| Formula | Space group | Case | Theory | Remark | Result |
|---|---|---|---|---|---|
| monoclinic ZrO2(010) between TiN(001) electrodes with 5.5 more O per nm² | - | F on N's site (in the electrode's outer plane; nearest its centre are F at 0.0 Å, Ti at 2.2 Å and Ti at 2.3 Å) in a stack | PBEsol on r2SCAN geometries | atoms' shifts narrowly missed their lab check; one small model of the interface | Ti 2p ΔBE due to the defect (initial state, single atom, r = 2.2 Å from the defect centre) -0.09 eV; Ti 2p ΔBE due to the defect (initial state, single atom, r = 2.3 Å from the defect centre) -0.10 eV; defect-induced Ti 2p XPS binding energy shift in the initial-state approximation, averaged over the 2 atoms forming the lower-valued of 2 sets located 2.4 Å from the center of the defect -0.21 eV; initial-state Ti 2p core-level shift (CLS) in binding energy due to the defect for a single atom at 2.4 Å from its centre (higher in value of 2 inequivalent sites there) 0.00 eV; defect-induced O 1s core-level binding energy shift (initial-state approximation, single atom at 2.8 Å from the defect centre, lower-valued of 2 groups there) -0.25 eV; initial-state O 1s core-level shift (CLS) in binding energy due to the defect for a single atom at 2.8 Å from its centre (higher in value of 2 inequivalent sites there) -0.06 eV |
| amorphous SiO2 with 4.1 OH per nm² | - | band of the C-C stretch of CH3 bonded to C (mixed with the N-C stretch of CH3 bonded to N; the higher in wavenumber of 2 such; 2 modes per cell) at the reacting site before the step O-H* + (O)2Hf(NEtMe)2* → (O)3Hf(NEtMe)* + HNEtMe (earlier: Hf(NEtMe)4 binds at O-H and loses NEtMe as HNEtMe, then the grafted group loses NEtMe as HNEtMe to another O-H), 1.5 nm² cell | PBEsol | not checked against measurements; one small patch, and a learned potential made the glass | infrared intensity per cell for polarization perpendicular to the surface 14 km/mol |
| HfSi2 | Cmcm | C49 structure, axes c < a < b, in tension along [001], other stresses relaxed | r2SCAN | past the first instability in r2SCAN | ρv² of the slowest elastic wave at 12.5% elongation 33.4 GPa; ρv² of the slowest elastic wave at 15% elongation 19.8 GPa; ρv² of the slowest elastic wave at 22.5% elongation -77.8 GPa |
| ordered Hf0.5Zr0.5O2 | P2_1 | Re_{Hf} center, chemically ordered alloy | HSE06 | - | r_min(Re–O), charge state q = -5 2.03 Å; off-center displacement of Re (charge state -5) 0.97 Å |
| the reaction Mo(CH2CHCH2)Cp(CO)2* → Mo(CH2CHCH2)Cp(CO)* + CO* on Mo(110) precovered with 9.1 CO per nm² | - | 1.75 nm² cell | optB88-vdW//rev-vdW-DF2 | the same calculation in rev-vdW-DF2 missed its lab check on clean surfaces' barriers | forward activation barrier from the adsorbed reactant 1.70 eV; difference in gas-referenced transition-state energy between the covered and clean surfaces (covered − clean) 3.44 eV |
| an N vacancy with added F near the interface of SiO2 on GaN(1-100) | - | 0.5 Å into the GaN from interface 1 | HISS | one site in one model; includes a wider rearrangement of the stack; not checked against measurements | fluorine binding energy (positive when bound, relative to the free atom) for a charge-conserving reaction at q = +2 4.58 eV; fluorine binding energy (positive when bound, relative to the free atom) for a charge-conserving reaction at q = +1 3.97 eV |
| GaF3(01-12) at its fivefold site | - | ligand transfer F* + HI → I* + HF, which hands I to a top Ga atom (originally bonded to 5 F), 2.01 nm² cell | ωB97M-V//r2SCAN+rVV10 | not checked against measurements | pre-reaction adsorption energy, negative for a bound state -0.90 eV; ΔE from separated reactants to adsorbed products, prior to desorption -0.19 eV; energy change of reaction at infinite separation of reactants and products, using the lowest-energy form of the surface found -0.36 eV |
| cubic aluminium nitride (AlN) | F-43m | (111)[-1-12] shear loading, all other σ_ij = 0 | r2SCAN | past the first instability in r2SCAN | relative volume change at 21% shear strain -0.8 %; relative volume change at 24.5% shear strain -1.1 %; relative volume change at 28% shear strain -1.4 %; relative volume change at 31.5% shear strain -1.9 %; relative volume change at 35% shear strain -2.5 %; relative volume change at 38.5% shear strain -3.3 % |
| monoclinic hafnium(IV) oxide | - | Ta_{Hf}-Ba_{Hf} pair, spin magnetic moments of 1 and 0 μB in charge states +2 and +1, respectively | HSE06 | such energies were too low in their lab check | E_em for electron capture at q = +2 (vertical, if radiative) 3.66 eV |
| freestanding HfO2 membrane with (101) faces and 6 cation layers, derived from the tetragonal P42/nmc polymorph | - | indexed on a 3.6 × 3.6 × 5.2 Å cell, with 2 H2O taken up on each face, doped with 1 Ti for Hf per 45 Å² cell, dopants in the middle layers | one-shot HSE06 on r2SCAN+rVV10 orbitals and geometries | not checked against measurements | ΔE_sol (host + rutile TiO2 → doped host + monoclinic HfO2) 0.194 eV per Ti |
| theta-aluminum(III) oxide | - | H_{i}-H_{i} pair, charge +1, spin 1/2, about C1 symmetry, nucleus: H with 1 O at 0.97 Å, part of the defect, 2.94 Å from the atom with the most spin | HSE06 | this charge is never the stable one | ¹H A-tensor principal component of least magnitude -1.93 MHz; ¹H A-tensor principal component of second-largest magnitude -2.26 MHz; ¹H principal hyperfine coupling constant (largest in magnitude) 4.45 MHz |
| In at the fcc Cu Σ13 (431)[-111] symmetric tilt boundary | - | solute on the Cu site 1.6 Å away from the interface plane, boundary area of 0.98 nm² per solute atom | r2SCAN | this method missed its lab check | solute binding energy relative to a substitutional site in bulk Cu, negative if bound -0.70 eV |
| zinc monoselenide (ZnSe) | - | Li_{Zn}-Li_{Zn} pair, charge 0, atom: Se with 1 Se at 2.45 Å, 1 Li at 2.52 Å and 2 Zn at 2.52 Å, 2.5 Å from the defect | HSE06 ΔSCF on r2SCAN geometries | such values missed their lab check, which had only other elements; less sure, as charge may have moved towards the hole | binding-energy shift of the Se 3d photoemission peak from its position in the defect-free material 0.84 eV |
| Al2O3 on Ge(001) | - | added F atom (bonded to 1 Al at 1.92 Å and 1 Ge at 2.02 Å with an angle of 126°; 0.4 Å into the amorphous Al2O3 from the interface) at a Ge dangling bond (backed by three Ge) with added F (charge 0; 0.1 Å into the amorphous Al2O3 from the interface) in a stack | HSE06 ΔSCF | atoms' shifts narrowly missed their lab check; one small model of the interface; includes a wider rearrangement of the stack | F 1s peak position in binding energy (zero at the Ge VBM, one-point experimental calibration) 683.98 eV |
| single Pb atom adsorbed on TiN(111) with a complete O overlayer at the bulk-continuation N sites | - | - | r2SCAN+rVV10 | this method missed its lab check on metal adatoms; an idealized termination | adsorption energy referenced to the isolated gas-phase atom (negative if bound) -2.654 eV |
| Al2O3 on the As-terminated In0.5Ga0.5As(001) surface | - | interstitial H (charge +1; 0.3 Å into the amorphous Al2O3 from the interface; nearest its centre are H at 0.0 Å, O at 1.0 Å and H at 2.2 Å) in a stack | PBEsol on HSE06 geometries | atoms' shifts narrowly missed their lab check; one small model of the interface; the alloy is an ordered stand-in; includes a wider rearrangement of the stack | O 1s ΔBE due to the defect (initial state, single atom, r = 1.0 Å from the defect centre) 1.16 eV; Al 2p ΔBE due to the defect (initial state, single atom, r = 2.4 Å from the defect centre) 0.44 eV; As 3d ΔBE due to the defect (initial state, single atom, r = 2.4 Å from the defect centre) 0.21 eV; Al 2p ΔBE due to the defect (initial state, single atom, r = 2.5 Å from the defect centre) 0.14 eV; In 3d ΔBE due to the defect (initial state, single atom, r = 3.3 Å from the defect centre) 0.22 eV; defect-induced O 1s core-level binding energy shift (initial-state approximation, single atom at 3.3 Å from the defect centre, lower-valued of 2 groups there) 0.29 eV |
| coherent periodic TiO2/SnO2 multilayer in the anatase structure with (100)-oriented layers | - | repeating sequence of 2 then 2 cation planes, unstressed cell | PBEsol | not checked against measurements | energy relative to 0.5 anatase TiO2 + 0.5 rutile SnO2 182.7 meV per formula unit |
| surface step Rh(acac)3* → Rh(CH3C(O)CHC(CH2)O)(acac)2* + H* on a slab of Rh(211) carrying 5.6 preadsorbed O atoms per nm² | - | 1.78 nm² cell, acac: acetylacetonate | r2SCAN+rVV10//rev-vdW-DF2 | the same calculation in rev-vdW-DF2 missed its lab check on clean surfaces' barriers; any barrier to entering the layer is left out; the slab's lower magnetic state isn't used | energy of the activated complex relative to the reactant in the gas phase -1.48 eV |
| C2_ads on iridium (100) | - | - | optB88-vdW//rev-vdW-DF2 | the same calculation in rev-vdW-DF2 missed its lab check | E_f (vs. CH4(g), H2(g)) 3.07 eV |
| tetragonal moly disilicide (MoSi2) | I4/mmm | Ga diffusing interstitially | optB86b-vdW on r2SCAN geometries | not checked against measurements | E_m in the (001) plane 0.44 eV; 3D migration barrier 2.66 eV |
| cubic diamond (carbon) | - | vacancy-mediated Sb diffusion on the C sublattice, path: the lowest for long-range travel, charge -1 | PBEsol | depends on the cell's size; the same calculation in r2SCAN missed its lab check | migration volume (positive if pressure raises the barrier) 5.8 Å3; biaxial strain sensitivity of the activation energy for migration, (001) plane, tension positive, signed minimum over orientations -479 meV/%; highest slope of migration energy vs. tensile biaxial strain in the (001) plane among hop orientations 107 meV/%; lowest (signed) strain coefficient of the migration energy among orientations, under uniaxial tension along [110] -237 meV/%; max. dE_m/dε over orientations (uniaxial stress ∥ [110], tensile ε > 0) 332 meV/% |
| V_Ga near the Si3N4/Al0.25Ga0.75N interface on the polar faces of Al0.25Ga0.75N | - | 3.2 Å into the Al0.25Ga0.75N from interface 1, the metal face, (0001), of Al0.25Ga0.75N against Si3N4, at a site bonded to 4 N, Fermi level at the VBM of Al0.25Ga0.75N, against α-Ga | r2SCAN | one site in one model; the defect moves or rebonds away from this site; not checked against measurements | formation energy, charge state +3 6.25 eV |
| H2 adsorbed on PF3-precovered Ru(0001) with 2.9 PF3 per nm² | - | 1.02 nm² surface supercell | rev-vdW-DF2 | this method missed its lab check on clean surfaces | surface binding energy of the adsorbate, E_b (negative if bound) -0.54 eV |
| SiH3SiH2(ads) → SiH3(ads) + SiH2(ads) on NiSi(010) (Ni–Si termination, axis order b < a < c) | - | - | RPBE//rev-vdW-DF2 | further bonds break past the saddle | forward activation barrier from the adsorbed reactant 0.28 eV |
| TiO2 | I41/amd | anatase structure, in shear on (001) along [010], other stresses relaxed | HSE06 on r2SCAN geometries | past the first instability in r2SCAN; on a coarse k-mesh that may miss the band edges | energy gap E_g at the strain of maximum r2SCAN stress 4.25 eV |
| Ti-O bond breaking by HF2⁻(aq) in TiO2 modeled as a Ti(OH)3-OTi(OH)3 cluster | - | no extra explicit H2O, [etchant] = 1 M, pathway where the new group coordinates to the metal first | LC-ωPBE-D3(BJ)/SMD//B3LYP-D4 | this method missed its lab check; includes the metal's uptake of water; the metal may hold too few waters; with so few waters the separated reactants lie too high, so the etchant seems too reactive; forms with a further bridge, which can be much lower, were left out | Gibbs energy ΔG of the post-reactive complex relative to the reactants at infinite separation (25 °C) -30.2 kJ mol⁻¹ |
| exchange reaction MoO2Br2(g) + GeH4(g) → MoH(O)2Br(g) + GeH3Br(g) | - | - | PBE0-D3(BJ)//ωB97X-D3(BJ) | not checked against measurements | enthalpy of the singlet transition state relative to the separated reactants at 298 K 110.6 kJ mol⁻¹ |
| bare Al(111) surface | - | ordered monolayer of the carboxylic acid C7HF5O2 (R-COOH → RCOO* + ½ H2, R = pentafluorophenyl) | rev-vdW-DF2 | not checked against measurements; a thicker slab binds a little more weakly; a small difference, which magnifies errors | differential reaction energy per molecule from 2.90 to 3.63 molecules/nm² (negative = favorable) -2.9 eV; differential reaction energy per molecule from 3.63 to 4.15 molecules/nm² (negative = favorable) -2.5 eV |
| amorphous ternary oxide containing indium and zinc in a mole ratio of 1 to 1 | - | In atom (bonded to 5 O; to 6 O without the defect; 3.63 Å from the defect) at an O vacancy holding one H (charge +1; as H on metal; the missing O was bonded to 1 In and 3 Zn; nearest metals Zn at 2.0 Å, In at 2.2 Å, Zn at 2.3 Å, In at 3.0 Å and Zn at 3.1 Å) | r2SCAN | such values missed their lab check, which had only other elements; a learned potential made the glass; includes a lasting rearrangement of the glass | ¹¹⁵In quadrupolar coupling constant C_Q 356 MHz; electric-field-gradient (EFG) asymmetry η 0.09 |
| germanium (Ge) | - | In_{Ge}-In_{Ge} pair, spin magnetic moments of 0 and 1 μB in charge states 0 and -1, respectively | r2SCAN | the pair isn't bound at some charges; such values missed their lab check | E_rel (q = 0, from the q = -1 geometry) 0.04 eV; Huang–Rhys S of the final charge state 0 after a vertical transition at the geometry of charge state -1 2.9; effective phonon frequency ħΩ for charge state 0 in the 0/-1 configuration coordinate diagram 13 meV; E_rel (q = -1, from the q = 0 geometry) 0.10 eV; Huang–Rhys S of the final charge state -1 after a vertical transition at the geometry of charge state 0 5.8; effective phonon frequency ħΩ for charge state -1 in the 0/-1 configuration coordinate diagram 17 meV |
| the reactant complex of the gas-phase ligand exchange TiH3Br + SiH4 → TiH4 + SiH3Br | - | singlet | ωB97X-D3(BJ) | - | Mayer bond order of the additional H–Si bond between the two reactants 0.29; net charge of the first reactant fragment from Hirshfeld population analysis -0.15 e |
| amorphous ternary oxide containing gallium and zinc in a mole ratio of 2 to 1 | - | Ga atom (bonded to 4 O; 3.66 Å from the defect) at interstitial H (charge -1; as H on metal; nearest metals Ga at 1.6 Å, Zn at 1.8 Å, Ga at 2.9 Å, Ga at 3.2 Å and Zn at 3.2 Å) | r2SCAN | not checked against measurements; a learned potential made the glass; usually not the lowest form at this charge; without the cell's charged background, about 0.2 eV higher per unit of positive charge; with the core hole its sign may differ | Ga 1s binding energy shift in the initial-state approximation, relative to the Ga mean in the pristine film -0.37 eV; ΔE_B(Ga 1s, initial state) with respect to the same site in the defect-free cell -0.13 eV |